Calculated properties

- Li5Cu4P6 in Immm, No. 71: r2SCAN meta-GGA ⟨q_Bader⟩(Li) 0.88 e, ⟨q_Bader⟩(Cu) 0.15 e, ⟨q_Bader⟩(P) -0.83 e
- Pt2RhTe6 in C2/m, No. 12: r²SCAN+rVV10 ⟨q_Bader⟩(Pt) -0.44 e, ⟨q_Bader⟩(Rh) -0.18 e, ⟨q_Bader⟩(Te) 0.18 e
- SrIrZnGa in R3m: r2SCAN meta-GGA ⟨q_Bader⟩(Sr) 1.38 e, ⟨q_Bader⟩(Ir) -1.59 e, ⟨q_Bader⟩(Zn) 0.00 e, ⟨q_Bader⟩(Ga) 0.21 e
- Ag4HgCl8 in P-1, No. 2: r²SCAN+rVV10 ⟨q_Bader⟩(Ag) 0.74 e, ⟨q_Bader⟩(Hg) 0.90 e, ⟨q_Bader⟩(Cl) -0.48 e
- Y4GaTe2Se in P2/m, No. 10: r²SCAN+rVV10 ⟨q_Bader⟩(Y) 1.67 e, ⟨q_Bader⟩(Ga) -2.19 e, ⟨q_Bader⟩(Te) -1.46 e, ⟨q_Bader⟩(Se) -1.59 e
- Sc3IrB7 in Cmcm, No. 63: r2SCAN meta-GGA ⟨q_Bader⟩(Sc) 1.57 e, ⟨q_Bader⟩(Ir) -0.45 e, ⟨q_Bader⟩(B) -0.61 e
- YGaSn2 in I4/mmm, No. 139: r2SCAN meta-GGA ⟨q_Bader⟩(Y) 1.51 e, ⟨q_Bader⟩(Ga) -0.42 e, ⟨q_Bader⟩(Sn) -0.55 e
- Ba2SrMg2In2 in R-3m, No. 166: r2SCAN meta-GGA ⟨q_Bader⟩(Ba) 0.94 e, ⟨q_Bader⟩(Sr) 1.26 e, ⟨q_Bader⟩(Mg) 0.99 e, ⟨q_Bader⟩(In) -2.57 e